Calculated properties

La2CuIn8 (P4/mmm, #123) | r2SCAN | formation energy -0.44 eV per atom